Simulation summary

interstitial Sr in organosilicate glass (SiCOH) with a CH3/Si ratio of 2/3, Fermi energy at midgap | r2SCAN+rVV10 on r2SCAN geometries (remark: not checked against measurements; the glass is a bond-switching model) | ground-state charge state: 2 e
additional Ru atom in carbon-doped oxide (SiCOH) with one methyl per Si atom, Fermi energy at midgap | r2SCAN+rVV10 on r2SCAN geometries (remark: not checked against measurements; the glass is a bond-switching model; a higher charge may be more stable) | ground-state charge state: 0.00 e
an extra Ir atom in fluorosilicate glass (SiOF) with 7% F, Fermi level at mid-gap | PBEsol on r2SCAN geometries (remark: not checked against measurements; the glass is a bond-switching model) | ground-state charge state: 0.00 e
gallium mononitride (GaN) [P6<sub>3</sub>mc], Ga-site Si at an a-type TED, Burgers vector 1/3⟨11-20⟩, line along [0001], glide plane (1-100), core structure: 5/7 ring, one defect per 10.4 Å of line | HSE06 on r2SCAN geometries (remark: not checked against measurements) | stable q (core site, E<sub>F</sub> 51% of the way from VBM to CBM): 1 e | equilibrium charge state q in the bulk for E<sub>F</sub> = E<sub>VBM</sub> + 51% of E<sub>g</sub>: 1 e | core-site defect level (+1/0) above bulk E<sub>v</sub>: 1.83 eV | core-site defect level (0/-1) above bulk E<sub>v</sub>: 2.38 eV
Mo dissolved interstitially in a-SiCN:H with 39% H, Fermi energy at midgap | r2SCAN+rVV10 on r2SCAN geometries (remark: not checked against measurements; the glass is a bond-switching model; no lower charge was tried) | ground-state charge state: 0.00 e
single In interstitial in amorphous sp² BN, Fermi energy at midgap | r2SCAN+rVV10 on r2SCAN geometries (remark: not checked against measurements; the glass is a bond-switching model) | ground-state charge state: 1 e
one Zn interstitial in carbon-doped oxide (SiCOH) with one in four bridges being CH<sub>2</sub>, Fermi energy at midgap | DD-PBE0 on r2SCAN geometries (remark: not checked against measurements; the glass is a bond-switching model; no lower charge was tried) | ground-state charge state: 0.00 e
Si [Fd-3m], interstitial Si at the Frank partial of interstitial type, Burgers vector 1/3⟨111⟩, line along ⟨110⟩, fault plane (111), core structure: 5/7 ring, with every atom fourfold, one defect per 15.4 Å of line | HSE06 on r2SCAN geometries (remark: not checked against measurements) | equilibrium charge state q at the dislocation core for E<sub>F</sub> = E<sub>VBM</sub> + E<sub>g</sub>/2: 0.00 e | thermodynamically stable defect charge state in bulk, midgap Fermi level: 2 e | bulk defect level (+2/+1) above E<sub>v</sub>: 0.70 eV | bulk defect level (+1/0) above E<sub>v</sub>: 0.76 eV | bulk defect level (0/-1) above E<sub>v</sub>: 0.96 eV
extra Rh atom in FSG dielectric (SiOF) (7% F), Fermi energy at midgap | HSE06 on r2SCAN geometries (remark: not checked against measurements; the glass is a bond-switching model) | ground-state charge state: 1 e
an extra Bi atom in organosilicate glass (SiCOH) with one methyl group to each Si, Fermi level at mid-gap | r²SCAN (remark: not checked against measurements; the glass is a bond-switching model) | ground-state charge state: 0.00 e
gallium monoarsenide (GaAs) [F-43m], S_As at the As core of the perfect 60° dislocation, Burgers vector 1/2⟨110⟩, line along ⟨110⟩, glide plane (111), core structure: glide set, with a 5/7 ring and a single period, one defect per 16.0 Å of line | HSE06 on r2SCAN geometries (remark: not checked against measurements) | equilibrium charge state q at the dislocation core for E<sub>F</sub> = E<sub>VBM</sub> + E<sub>g</sub>/2: 1 e | thermodynamically stable defect charge state in bulk, midgap Fermi level: 1 e
Cu dissolved interstitially in a-SiCN:H with 21% H, Fermi energy at midgap | r²SCAN (remark: not checked against measurements; the glass is a bond-switching model; charge or spin leaves the guest in some cells; the guest binds to a flaw of the glass in some cells) | ground-state charge state: 0.00 e
interstitial Sn in amorphous Si<sub>3</sub>N<sub>4</sub>, Fermi energy at midgap | r²SCAN (remark: not checked against measurements; a learned potential made the glass; no lower charge was tried; the guest binds to a flaw of the glass in some cells) | ground-state charge state: 0.00 e
interstitial Al atom in a-SiO<sub>2</sub> with an OH:Si ratio of 1:6, Fermi energy at midgap | r2SCAN+rVV10 on r2SCAN geometries (remark: not checked against measurements; the glass is a bond-switching model) | ground-state charge state: 1 e
interstitial Al in amorphous HfO<sub>2</sub>, Fermi energy at midgap | PBEsol on r2SCAN geometries (remark: not checked against measurements; a learned potential made the glass) | ground-state charge state: 3 e
interstitial Li in organosilicate glass (SiCOH) with a CH3/Si ratio of 2/3, Fermi energy at midgap | r²SCAN (remark: not checked against measurements; the glass is a bond-switching model) | ground-state charge state: 1 e
one Al interstitial in carbon-doped oxide (SiCOH) with one in four bridges being CH<sub>2</sub>, Fermi energy at midgap | r²SCAN (remark: not checked against measurements; the glass is a bond-switching model) | ground-state charge state: 1 e
extra sodium atom in a low-density model of amorphous SiO<sub>2</sub>, Fermi energy at midgap | DD-PBE0 on r2SCAN geometries (remark: not checked against measurements; the glass is a bond-switching model) | ground-state charge state: 1 e
single In interstitial in borosilicate glass containing four B per 15 Si atoms, Fermi energy at midgap | DD-PBE0 on r2SCAN geometries (remark: not checked against measurements; the glass is a bond-switching model) | ground-state charge state: 1 e
an extra Cu atom in amorphous HfO2, Fermi level at mid-gap | PBEsol on r2SCAN geometries (remark: not checked against measurements; a learned potential made the glass) | ground-state charge state: 1 e
an extra Cu atom in amorphous SnO2, Fermi level at mid-gap | r2SCAN+rVV10 on r2SCAN geometries (remark: not checked against measurements; a learned potential made the glass) | ground-state charge state: 2 e
an extra Zn atom in amorphous SiO2 of ordinary density, built by bond switching, Fermi level at mid-gap | DD-PBE0 on r2SCAN geometries (remark: not checked against measurements; the glass is a bond-switching model; no lower charge was tried) | ground-state charge state: 0.00 e
added magnesium atom in amorphous SiO<sub>2</sub> of normal density made by bond switching, Fermi energy at midgap | HSE06 on r2SCAN geometries (remark: not checked against measurements; the glass is a bond-switching model) | ground-state charge state: 2 e
interstitial Li in amorphous MgSiO<sub>3</sub>, Fermi energy at midgap | r²SCAN (remark: not checked against measurements; a learned potential made the glass) | ground-state charge state: 1 e
an extra Ge atom in amorphous Al2O3, Fermi level at mid-gap | HSE06 on r2SCAN geometries (remark: not checked against measurements; a learned potential made the glass) | ground-state charge state: 2 e
an extra Cu atom in amorphous Si4O5N2, Fermi level at mid-gap | r²SCAN (remark: not checked against measurements; a learned potential made the glass) | ground-state charge state: 1 e
interstitial Mg in amorphous In<sub>2</sub>O<sub>3</sub>, Fermi energy at midgap | r2SCAN+rVV10 on r2SCAN geometries (remark: not checked against measurements; a learned potential made the glass) | ground-state charge state: 2 e
an extra Zn atom in amorphous Al3O3N, Fermi level at mid-gap | DD-PBE0 on r2SCAN geometries (remark: not checked against measurements; a learned potential made the glass) | ground-state charge state: 2 e
single Al interstitial in borosilicate glass containing four B per 15 Si atoms, Fermi energy at midgap | DD-PBE0 on r2SCAN geometries (remark: not checked against measurements; the glass is a bond-switching model) | ground-state charge state: 1 e
an extra Na atom in organosilicate glass (SiCOH) with two methyl groups to three Si, Fermi level at mid-gap | r2SCAN+rVV10 on r2SCAN geometries (remark: not checked against measurements; the glass is a bond-switching model) | ground-state charge state: 1 e
excess Zn atom dissolved in porous OSG (SiCOH) at two methyl groups per three Si, Fermi energy at midgap | PBEsol on r2SCAN geometries (remark: not checked against measurements; the glass is a bond-switching model; no lower charge was tried) | ground-state charge state: 0.00 e
interstitial Cu in amorphous MgAl<sub>2</sub>O<sub>4</sub>, Fermi energy at midgap | r2SCAN+rVV10 on r2SCAN geometries (remark: not checked against measurements; a learned potential made the glass) | ground-state charge state: 1 e